cubic Li₂NiSn₃O₈ [P4₃32, no. 212] by r2SCAN => volume 11.8 Å³ per atom
Ba3SrSnO6 [R-3c] by r2SCAN => volume 17.5 Å³ per atom
tetragonal ordered SrZr₀.₇₅Ti₀.₂₅O₃ [I4mm, no. 107] by r²SCAN+rVV10 => volume 13.6 Å³ per atom
trigonal ordered Hg₀.₁₂₅Zn₀.₈₇₅GeTeO₆ [P312, no. 149] by PBE0 => volume 11.0 Å³ per atom
cubic Sc₆Ru₇Al₁₆ [Fm3̄m, no. 225] by r²SCAN+rVV10 => volume 16.0 Å³ per atom
tetragonal Sm₅TlGa₂ [I4/mcm, no. 140], no spin by r2SCAN => volume 28.1 Å³ per atom
rhombohedral Sc₄Au₃Al [R3̄m, no. 166] by r²SCAN+rVV10 => volume 19.2 Å³ per atom
cubic AuSb [Fm3̄m, no. 225] by r²SCAN+rVV10 => volume 22.8 Å³ per atom